Calculated properties

Calculations on NiSbSe [Pmn21] with HSE06 yield a calculated band gap of 0.0 eV.